Formula & Symmetry & Case & Method & Remark & Result \\
\hline
Zr2CuAuIn & Cmmm & - & AM05 & doubtful: it includes the strain energy of another functional's geometry & formation energy from the elements -0.41 eV per atom \\
SnOS & P4/nmm & - & WC & - & frequency of the lowest Γ-point optical mode (negative values denote imaginary frequencies) -52.18 cm-1 \\
GeSi3O8 & C2 & +2% biaxial strain in the (100) plane & rigid-ion Morse (force field) & - & V/N 15.1 Å3/atom \\
IrNiCu4Ga4 & P4mm & - & PBEsol & - & formation energy from the elements -0.12 eV per atom \\
CdPbTe2 & P3m1 & - & revPBE & - & harmonic mean of the directional hole effective masses 0.560 m₀ \\
Zr2InN MAX phase & - & - & LAK & - & calculated band gap 0.00 eV \\
BaSrCaMgSi2O8 & P3m1 & - & PBE & - & electron effective mass m* 0.42 m₀ \\
La3Ti2N3O4 & I-4m2 & - & PBEsol & - & formation energy from the elements -2.60 eV per atom \\